Calculated properties

Task: estimate the rev-vdW-DF2 result for Si2Cl6 adsorbed on Ni/Si-terminated NiSi(111) precovered with 1.9 ethylcyclopentadienyl groups per square nanometre (1.54 nm² cell).
Answer: Cl-Si bond length within the adsorbate 2.05 Å and Si-Si bond length within the adsorbate 2.35 Å

Task: estimate the r2SCAN+rVV10 result for a 5-atom Ti cluster on bare monoclinic HfO2(-111) (remark: this method missed its lab check; reactions weren't searched for, so a lower one may exist).
Answer: energy of a form that breaks surface bonds, relative to the lowest intact form -0.02 eV

Q: What does rev-vdW-DF2 give for Ru(CO)4* dissociation to Ru(CO)3* + CO* on CO-precovered Ru(0001) (7.9 CO nm⁻²) (1.02 nm² cell) (remark: this method missed its lab check on clean surfaces' barriers; a ligand is bound by another atom than usual; only an estimate, as no saddle converged)?
A: The activation barrier from the adsorbed reactant is 0.27 eV.

Q: What does rev-vdW-DF2 give for adsorbed Co(CO)4 on the silicon-terminated (111) surface of CoSi2 already bearing 5.4 CH3 per square nanometer (1.12 nm² cell) (remark: the surface itself rearranges)?
A: The net Bader charge on the adsorbate is -1.00 e, the work function change on adsorption is 0.38 eV and the highest harmonic wavenumber of the adsorbate is 2032 cm-1.

Q: What does DD-r2SCAN give for a vacancy of N in BN (F-43m) (net spin 1 μB at charge 0 and 0 μB at charge -1)?
A: The transition level above valence band (0/-1) is 5.22 eV and the transition level below conduction band (0/-1) is 1.46 eV.

Q: What does LAK on r2SCAN geometries give for an O atom (bonded to 2 In and 1 Ga at 1.86 to 2.09 Å) in amorphous In-Ga-Zn oxide (In:Ga:Zn = 2:3:1) (defect-free, quenched sample 5) (remark: such values missed their lab check; a learned potential made the glass)?
A: The quadrupole coupling C_Q of ¹⁷O is 5.38 MHz.

Q: What does PBE0-D3(BJ)//ωB97X-D3(BJ) give for the vapor-phase ligand metathesis of Pt(CH2CHCH2)2 with BH3 giving PtH(CH2CHCH2) and BH2CH2CHCH2 (remark: not checked against measurements)?
A: The reaction enthalpy at 298 K is 83.5 kJ/mol.

Task: estimate the PBEsol on HSE06 geometries result for the complex formed by a Ge atom occupying an Al lattice site and a Mg atom occupying an Al lattice site in wurtzite aluminum nitride (charge +1, spin 1/2, about Cs symmetry, nucleus: Al with 4 N at 1.89 Å, 2.86 Å from the atom with the most spin).
Answer: quadrupole coupling eQVzz/h of ²⁷Al 1.40 MHz and net spin on the atom (in its Voronoi cell) -0.002 electrons

Q: What does binary-encounter-Bethe (BEB) theory on G0W0 levels//ωB97X-D3(BJ) give for gaseous SiH2(NCO) (name: dihydrido(isocyanato)silicon) (remark: this method missed its lab check)?
A: The peak total electron-impact ionization cross section is 8.58 Å².

Task: estimate the r²SCAN result for a regular C-C bond with added NH near the interface of SiO2 on the polar faces of 4H-SiC (model 4) (1.1 Å into the 4H-SiC from interface 1, the Si face, (0001), of 4H-SiC against SiO2) (remark: one site in one model; the defect moves or rebonds away from this site; a lower structure may be missing; not checked against measurements).
Answer: binding energy (positive if bound) relative to a free NH radical (charge +2 before and after) 3.78 eV

Q: What does HSE06 ΔSCF on r2SCAN geometries give for the complex formed by a Sc atom occupying a Ga lattice site and the N vacancy in wurtzite gallium(III) nitride (charge +1, atom: Sc with 3 N at 2.04 to 2.06 Å, part of the defect) (remark: such values missed their lab check, which had only other elements)?
A: The core-level Sc 2p binding-energy shift (relative to Sc on Ga's site at charge 0) is 0.85 eV.

Q: What does binary-encounter-Bethe (BEB) theory on G0W0 levels//ωB97X-D3(BJ) give for gaseous NiH(acac) (name: (acetylacetonato)hydridonickel) (remark: not checked against measurements)?
A: The total electron-impact ionization cross section at 70 eV is 18.3 Å², the total electron-impact ionization cross section at 100 eV is 18.6 Å², the total electron-impact ionization cross section at 200 eV is 16.0 Å², the total electron-impact ionization cross section at 500 eV is 10.1 Å² and the total electron-impact ionization cross section at 1000 eV is 6.34 Å².

Task: estimate the HSE06 + transition-state theory with r2SCAN prefactors result for O-vacancy defect in a-In-Ga-Zn-O of metal composition In:Ga:Zn = 3:2:1 (atomic) (174-atom sample no. 6) (remark: a learned potential made the glass; not checked against measurements; corrected for the glass's own relaxation).
Answer: log10 of the defect's diffusivity in cm²/s (charge +2, at 100 °C) -22.7, log10 of the defect's diffusivity in cm²/s (charge +2, at 200 °C) -17.7, log10 of the defect's diffusivity in cm²/s (charge +2, at 300 °C) -14.4 and log10 of the defect's diffusivity in cm²/s (charge +2, at 400 °C) -12.0

Task: estimate the HISS result for zinc on the aluminum site near the interface of a-Al2O3 on a-InGaZnO4 (0.9 Å into the amorphous Al2O3 from interface 1, at a site bonded to 4 O) (remark: one site in one model; a metastable level in HSE06; includes a wider rearrangement of the stack; involves a charge at which the stack's own anions bond to each other; not converged with the cell's size; the same calculation in HSE06 missed its lab check).
Answer: transition level above valence band of amorphous InGaZnO4 (+1/0) 1.98 eV

Task: estimate the ωB97M-V/SMD//B3LYP-D4 result for the reaction of the OH⁻ ion with SiH(GeH3)F-H (a cluster model of SiGe) in water that breaks the Si-H bond (3 further explicit waters, etchant at 1 mol/L, associative path) (remark: this method missed its lab check; rough, as its top isn't a saddle).
Answer: Gibbs energy barrier at 25 °C (largest rise from the reactants or any minimum reached first) 44.6 kJ/mol and log10 of the Eyring rate per bond in s⁻¹ (25 °C, 1 mol/L of etchant) 5.0

Task: estimate the PBEsol on HSE06 geometries result for the complex formed by a Fe atom occupying a Ga lattice site and a Zr atom occupying a Ga lattice site in β-gallia (charge +1, spin 5/2, on the Ga site with 6 O at a mean 2.00 Å and the Ga site with 6 O at a mean 2.00 Å, about C1 symmetry, nucleus: Fe with 6 O at 1.92 to 2.18 Å, part of the defect and with the most spin).
Answer: net spin on the atom (in its Voronoi cell) 4.046 electrons

Task: estimate the r2SCAN+rVV10 on rev-vdW-DF2 geometries result for an ordered monolayer of the carboxylic acid C7HF5O2 (R-COOH → RCOO* + ½ H2, R = pentafluorophenyl) on bare (100)-oriented copper surface (remark: this kind of calculation missed its lab check).
Answer: packing density with the lowest energy per molecule (out of 2.63, 3.16 and 3.94) 3.16 molecules/nm²

Q: What does rev-vdW-DF2 give for the surface reaction HCOOH_ads → COOH_ads + H_ads on Rh(111) with 9.9 × 10¹⁴ cm⁻² of preadsorbed F (1.01 nm² cell) (remark: this method missed its lab check on clean surfaces' barriers; the barrier may be too high, as the path starts above the reactants' lowest state; the clean surface's value is doubtful)?
A: The energy of the transition state less that on the clean surface, both relative to the gas is -0.08 eV.

Task: estimate the harmonic transition-state theory on rev-vdW-DF2 result for the reaction Ir(MeCp)(cod)* + H* → Ir(cod)* + MeCpH* on Ir(211) (MeCpH: 1-methylcyclopentadiene, cod: 1,5-cyclooctadiene) (remark: this method missed its lab check on barriers; an adsorbate's ring lies on the surface, and has nearly left its metal; a much lower path may exist).
Answer: log10 of the forward rate constant in s⁻¹ (200 °C, per site at unit coverages) -2.0, log10 of the forward rate constant in s⁻¹ (300 °C, per site at unit coverages) 0.8 and log10 of the forward rate constant in s⁻¹ (400 °C, per site at unit coverages) 2.7

Task: estimate the PBE0-D3(BJ)//ωB97X-D3(BJ) result for the gas-phase abstraction Sc(acac)3 + OH → Sc(CH3C(O)CHC(CH2)O)(acac)2 + H2O (acac: acetylacetonate) (remark: the same calculation in ωB97M-V missed its lab check on activation energies).
Answer: activation enthalpy at 298 K (from separated reactants, doublet path) -29.1 kJ/mol

Task: estimate the LAK on r2SCAN geometries result for an In atom (bonded to 5 O at 2.05 to 2.24 Å) in a-In–Ga–Zn–O with cation ratio In:Ga:Zn = 3:1:1 (defect-free, quenched sample 8) (remark: such values missed their lab check, which had only other elements; a learned potential made the glass).
Answer: quadrupole coupling C_Q of ¹¹⁵In -243 MHz

Q: What does r²SCAN give for interstitial H near the interface of pseudomorphic Al0.5Ga0.5N on GaN(0001) (0.1 Å into the Al0.5Ga0.5N from interface 2, the N face, (000-1), of GaN against Al0.5Ga0.5N, bonded to 1 Ga + 1 N at charge +1, bonded to 2 Al + 1 Ga at charge -1) (remark: one site in one model; shallow levels aren't counted)?
A: The stable charge with the Fermi level at the VBM of GaN is 1 e and the stable charge with the Fermi level at the CBM of GaN is -1 e.

Task: estimate the r2SCAN+rVV10 result for vacancy-containing Hf0.75Zr0.25O2, antipolar o-phase (Pbca), 6.25% of O lattice sites unoccupied without compensation (stress-free, one quasi-random Hf24Zr8O60 cell).
Answer: effective coordination number of Hf 6.6, mean bond length of Hf 2.130 Å, effective coordination number of Zr 5.7, mean bond length of Zr 2.138 Å, effective coordination number of O 3.4 and mean bond length of O 2.130 Å

Task: estimate the DFT-LDA result for a bilayer of H-MoSTe (S-Mo-Te from the bottom) on H-MoSTe (Te-Mo-S from the bottom) midway between AbA BcB and AbA CaC stacking (sites lettered from the bottom, anions in capitals) (remark: not checked against measurements; rough, as the gap is nearly or fully closed).
Answer: energy relative to AbA BcB stacking 22.49 meV per unit cell and interlayer spacing between the facing atomic planes 2.908 Å